First-principles data

DFT (LDA) run on Ca2LiAsO [P4/mmm], at the lattice parameters of LiCa2PO (remark: doubtful: the gap is so narrow that the bands may be crossed or inverted) finished: calculated bandgap energy = 0.13 eV
TASK run on NaLi4NBr2 [R-3m] finished: mh* (harmonic average over directions) = 1.383 m₀
PET-MAD-S 1.6 (machine-learned potential) run on zirconium vanadium carbide ZrV2C2 [Immm] finished: G_VRH = 105.1 GPa, Young's modulus (Voigt–Reuss–Hill average) = 263.1 GPa, νH = 0.252, longitudinal sound speed in the polycrystalline material = 7.424 km s⁻¹, polycrystalline transverse sound velocity = 4.275 km s⁻¹, Debye temperature from elastic constants = 608.3 K
DFT (LDA) run on SnGe8Pb3 [Pmm2], at 0.5 GPa finished: calculated bandgap energy = 0.00 eV
PET-OMat-S+D3(BJ) (machine-learned potential) run on Ga4TeS3H4 [P1] finished: volume = 20.0 Å^3/atom
DFT-r2SCAN run on Mg2HfO4 [C2/m] finished: mean Mg–neighbor distance (4 nearest neighbors) = 1.985 angstrom
HISS+SOC run on intermetallic Co2RhAl3 [Cmmm] finished: volume = 11.6 Å^3/atom
DFT-r2SCAN run on Sn2Si2CGe3 [Amm2], pressure: 8 GPa (remark: without LO-TO splitting) finished: ω_max(Γ) = 568 cm⁻¹
DFT-r2SCAN run on intermetallic ZrMn2 [I4/mmm], at the lattice parameters of VMn2 finished: mean density of states in a window of roughly ±0.2 eV centred on EF = 0.854 states/eV per atom, avg. Fermi velocity vF = 3.334 10⁵ m/s
PET-OMAD-S+D3(BJ) (machine-learned potential) run on ZnAu2SiS4 [Pmn2_1], -3.6% equibiaxial strain in (001), other strain components zero finished: softest optical mode frequency at q = 0 (negative if unstable) = 28.28 cm⁻¹
r2SCAN+rVV10 run on TaMoSi2 [Pmm2] finished: softest optical mode frequency at q = 0 (negative if unstable) = 107.5 cm⁻¹
PBEsol+D3(BJ) run on rubidium tin antimonide RbSnSb [R3m] finished: electron effective mass = 0.27 m₀
HSE06+BSE run on lutetium aluminum niobium oxide LuAlNb2O8 [Cm] (remark: doubtful) finished: binding energy E_bind of the lowest momentum-direct exciton = 0.732 eV, energy of the lowest optically active exciton = 4.401 eV, real part of the complex refractive index at 589 nm with excitonic effects = 2.111
DFT-PBEsol run on La2Na2Se3S [Cm] finished: G_VRH = 21.70 GPa, Young's modulus (Voigt–Reuss–Hill average) = 54.42 GPa, maximum zone-centre phonon frequency ω_max of the modelled cell = 211.3 cm⁻¹, enthalpy of mixing ΔH_mix from the R-3m end members NaLaSe2 and NaLaS2 = 2.840 meV/atom, νH = 0.254, longitudinal sound speed in the polycrystalline material = 3.796 km s⁻¹
DFT-r2SCAN run on hafnium antimonide Hf3Sb [Pm-3n] finished: volume = 21.4 Å^3/atom
DFT-HSE06 run on Sr4SeTe3 [Cmmm], at the lattice parameters of Ba4SeTe3 finished: calculated Eg^dir = 2.821 eV
DFT-PBEsol run on Bi3Au6Te2Se [Cm] finished: mean density of states in a window of roughly ±0.4 eV centred on EF = 0.410 states/eV per atom, G_VRH = 20.81 GPa, Young's modulus (Voigt–Reuss–Hill average) = 57.57 GPa, νH = 0.383, longitudinal sound speed in the polycrystalline material = 2.963 km s⁻¹, polycrystalline transverse sound velocity = 1.291 km s⁻¹
r2SCAN+SOC run on cesium silver fluoride CsAg2F3 [Immm] finished: volume = 19.0 Å^3/atom
DFT-HSE06 run on potassium lithium fluoride KLi2F3 [Immm], -1.6% biaxial strain parallel to (010) (remark: without LO-TO splitting) finished: ω_max(Γ) = 501 cm⁻¹
DFT-PBEsol run on calcium ferrite-type Sc2SrO4 finished: softest optical mode frequency at q = 0 (negative if unstable) = 90.02 cm⁻¹
PET-OMat-S (machine-learned potential) run on Sr4AsSbBr2 [P2/m] finished: softest optical mode frequency at q = 0 (negative if unstable) = 35.90 cm⁻¹
N12 run on lithium lutetium arsenide Li3LuAs2 [C2/m] finished: volume = 16.2 Å^3/atom
DFT-PBEsol run on intermetallic MnIrCo4 [F-43m] finished: bulk modulus = 236 GPa
DFT (LDA) run on CaSF [C2/m] (remark: without LO-TO splitting) finished: ω_max(Γ) = 518 cm⁻¹